First-principles data

Formula, Symmetry, Method, Result
IrBaRa2O6, "R-3, No. 148", r²SCAN, mass per unit volume 8.38 g/cm^3; energy relative to the most stable decomposition products -32 meV/atom; cohesive energy 5.07 eV atom⁻¹
Be8Pd7Mn, "Pm-3m, No. 221", r²SCAN, mass per unit volume 8.13 g/cm^3; cohesive energy 4.40 eV atom⁻¹; DOS at the Fermi level 0.279 per eV per atom